First-principles data

## pristine W(110), aniline adsorbed, simulation cell cross-section 1.13 nm²
rev-vdW-DF2//r2SCAN+rVV10 results
remark: this method missed its lab check on desorption
molecular adsorption energy (negative if bound): -3.20 eV

## wurtzite Al0.75Sc0.25N with 8.33% Si on the cation sublattice and 8.33% C on the anion sublattice, fully relaxed Al32Sc12Si4C4N44 supercell, one special quasi-random structure
r2SCAN+rVV10 results
mean Z*⊥(N), perpendicular to c: -2.76 e
mean c-axis Born effective charge of N: -2.92 e
mean Z*⊥(C), perpendicular to c: -2.61 e
mean c-axis Born effective charge of C: -2.95 e